Computed values

| compound | case | functional | remark | result |
|---|---|---|---|---|
| indium gallium oxide (amorphous, 1 In per 1 Ga) | Ga atom (neighbours O at 1.84, 1.90 and 1.91 Å; nearest metal In at 3.06 Å; 2.83 Å from the defect) with the most spin in its sphere at an O vacancy holding one H (charge 0; as H on metal; the missing O was bonded to 1 In and 2 Ga; nearest metals Ga at 1.8 Å, In at 2.1 Å, Ga at 2.8 Å, In at 3.5 Å and Ga at 3.7 Å) | LAK on r2SCAN geometries | a learned potential made the glass; it may ionize in a larger cell; this form is never the stable one in HSE06 | s-projected atomic spin population (PAW sphere) 0.189 electrons; spin-up minus spin-down p occupancy of the atom's PAW sphere 0.131 electrons; d-orbital spin population in the atom's PAW sphere -0.006 electrons |
| amorphous InGaZnO4 with a low mass density of 4.75 g cm⁻³ | O atom (neighbours Zn at 1.94 Å (which has 4 O), Zn at 2.13 Å (4 O), In at 2.17 Å (4 O), In at 2.17 Å (5 O); 5.19 Å from the defect) at an O vacancy (charge +1; the missing O was bonded to 1 In, 1 Ga and 2 Zn; nearest metals Ga at 2.0 Å, In at 2.1 Å, Zn at 2.7 Å, Zn at 2.8 Å and In at 3.3 Å) | LAK on r2SCAN geometries | a learned potential made the glass; this form is never the stable one in HSE06 | s-projected atomic spin population (PAW sphere) 0.007 electrons; spin-up minus spin-down p occupancy of the atom's PAW sphere 0.056 electrons |
| gallium zinc oxide (amorphous, 2 Ga per 1 Zn) | Zn atom (neighbours O at 1.93, 1.94, 2.21 and 2.34 Å; H at 1.75 Å; nearest metal Ga at 2.85 Å; 1.75 Å from the defect) at an O vacancy holding two H (charge +1; as H2; the missing O was bonded to 2 Ga and 2 Zn; nearest metals Ga at 2.2 Å, Ga at 2.3 Å, Zn at 2.3 Å, Zn at 2.4 Å and Zn at 3.4 Å) | r2SCAN | a learned potential made the glass; this form is never the stable one in HSE06 | s-projected atomic spin population (PAW sphere) 0.040 electrons; spin-up minus spin-down p occupancy of the atom's PAW sphere 0.031 electrons; d-orbital spin population in the atom's PAW sphere 0.016 electrons |
| amorphous Ga-Zn oxide (Ga:Zn = 5:1) | Ga atom (neighbours O at 1.83, 1.83, 1.86 and 1.88 Å; nearest metal Ga at 3.14 Å; 4.22 Å from the defect) at an O vacancy (charge +1; the missing O was bonded to 3 Ga; nearest metals Ga at 1.9 Å, Ga at 2.1 Å, Ga at 2.9 Å, Ga at 3.0 Å and Zn at 3.5 Å) | HSE06 on r2SCAN geometries | a learned potential made the glass; this form is never the stable one in HSE06 | s-projected atomic spin population (PAW sphere) 0.002 electrons; spin-up minus spin-down p occupancy of the atom's PAW sphere 0.003 electrons; d-orbital spin population in the atom's PAW sphere 0.000 electrons |
| amorphous oxide with a metal composition of In:Ga:Zn = 2:1:1 | H atom (neighbours In at 2.01 Å (which has 5 O), In at 2.25 Å (4 O), In at 2.28 Å (4 O); nearest O at 2.65 and 2.74 Å) at an O vacancy holding one H (charge 0; as H on metal; the missing O was bonded to 3 In and 1 Zn; nearest metals In at 2.0 Å, In at 2.1 Å, In at 2.4 Å, Zn at 2.5 Å and Zn at 3.5 Å) | HSE06 on r2SCAN geometries | a learned potential made the glass; it may ionize in a larger cell; this form is never the stable one in HSE06 | s-projected atomic spin population (PAW sphere) 0.042 electrons |
| amorphous oxide with a metal composition of In:Ga:Zn = 4:1:1 | O atom (neighbours In at 2.08 Å (which has 4 O), In at 2.11 Å (6 O), Zn at 2.11 Å (4 O), In at 2.25 Å (6 O); 2.93 Å from the defect) at an O vacancy with one H 4.0 Å away (charge 0; as H on metal; the missing O was bonded to 3 In and 1 Ga; the metals nearest to the vacant site are In at 1.8 Å, In at 1.9 Å, In at 2.5 Å, In at 3.3 Å and In at 3.4 Å) | HSE06 on r2SCAN geometries | a learned potential made the glass; it may ionize in a larger cell; this form is never the stable one in HSE06 | s-projected atomic spin population (PAW sphere) 0.008 electrons; spin-up minus spin-down p occupancy of the atom's PAW sphere 0.079 electrons |
| amorphous oxide with a metal composition of In:Ga:Zn = 1:4:1 | H atom (neighbours Ga at 1.68 Å (which has 4 O), In at 2.02 Å (5 O); nearest O at 2.60 and 2.85 Å) at an O vacancy holding one H (charge 0; as H on metal; the missing O was bonded to 1 In, 1 Ga and 1 Zn; nearest metals In at 1.9 Å, Ga at 1.9 Å, Zn at 2.3 Å, Ga at 3.5 Å and Ga at 3.7 Å) | LAK on r2SCAN geometries | a learned potential made the glass; it may ionize in a larger cell; this form is never the stable one in HSE06 | s-projected atomic spin population (PAW sphere) 0.011 electrons |
| gallium zinc oxide (amorphous, 1 Ga per 2 Zn) | O atom (neighbours Zn at 1.92 Å (which has 3 O), Zn at 1.95 Å (4 O), Zn at 1.97 Å (4 O), Zn at 2.10 Å (4 O); 2.84 Å from the defect) at an O vacancy holding one H (charge 0; as H on metal; the missing O was bonded to 4 Zn; nearest metals Zn at 1.5 Å, Zn at 1.6 Å, Zn at 1.8 Å, Zn at 2.4 Å and Zn at 3.5 Å) | r2SCAN | a learned potential made the glass; this form is never the stable one in HSE06 | s-projected atomic spin population (PAW sphere) 0.005 electrons; spin-up minus spin-down p occupancy of the atom's PAW sphere 0.056 electrons |
| indium gallium oxide (amorphous, 1 In per 2 Ga) | In atom (neighbours O at 2.09, 2.10, 2.15, 2.16, 2.26 and 2.39 Å; nearest metal In at 3.06 Å; 4.87 Å from the defect) at an O vacancy with one H 2.4 Å away (charge 0; as H on metal; the missing O was bonded to 2 In and 1 Ga; the metals nearest to the vacant site are Ga at 1.7 Å, In at 2.0 Å, In at 2.6 Å, In at 3.1 Å and Ga at 3.5 Å) | LAK on r2SCAN geometries | a learned potential made the glass; this form is never the stable one in HSE06 | s-projected atomic spin population (PAW sphere) 0.004 electrons; spin-up minus spin-down p occupancy of the atom's PAW sphere 0.002 electrons; d-orbital spin population in the atom's PAW sphere 0.000 electrons |
| amorphous oxide with a metal composition of In:Ga:Zn = 1:1:2 | O atom (neighbours Ga at 1.81 Å (which has 4 O), Zn at 1.95 Å (4 O), In at 2.06 Å (4 O); 2.77 Å from the defect) at an O vacancy with one H 3.1 Å away (charge 0; as H on metal; the missing O was bonded to 2 Ga and 1 Zn; the metals nearest to the vacant site are In at 1.9 Å, Zn at 2.2 Å, Ga at 2.7 Å, In at 3.0 Å and Ga at 3.1 Å) | LAK on r2SCAN geometries | a learned potential made the glass; it may ionize in a larger cell; this form is never the stable one in HSE06 | s-projected atomic spin population (PAW sphere) 0.008 electrons; spin-up minus spin-down p occupancy of the atom's PAW sphere 0.074 electrons |
| indium gallium oxide (amorphous, 1 In per 5 Ga) | Ga atom (neighbours O at 1.78, 1.79 and 1.87 Å; nearest metal Ga at 2.73 Å; 1.78 Å from the defect) at an O vacancy with one H 3.9 Å away (charge 0; as H on metal; the missing O was bonded to 1 In and 2 Ga; the metals nearest to the vacant site are Ga at 1.8 Å, In at 1.8 Å, Ga at 2.3 Å, In at 3.3 Å and Ga at 3.5 Å) | r2SCAN | a learned potential made the glass; this form is never the stable one in HSE06 | s-projected atomic spin population (PAW sphere) 0.024 electrons; spin-up minus spin-down p occupancy of the atom's PAW sphere 0.052 electrons; d-orbital spin population in the atom's PAW sphere 0.018 electrons |